Computed values

crystal & symmetry & case & theory & ionization energy [eV] \\
\hline
triclinic LiC$_{2}$HO$_{2}$ & P$\bar{1}$, #2 & (010) slab, 14.1 Å film & HSE06@PBE & 7.25 \\
zinc blende beryllium polonide & F$\bar{4}$3m, #216 & (110) slab, 10.3 Å film & LAK & 4.79 \\
tetragonal Na$_{2}$HgSnSe$_{4}$ & I$\bar{4}$, #82 & (100) slab, 6.7 Å film & r2SCAN meta-GGA & 6.14 \\
monoclinic Hg$_{2}$Zn$_{2}$STe$_{3}$ & Cm, #8 & (010) slab, 4.3 Å film & r2SCAN meta-GGA & 5.80 \\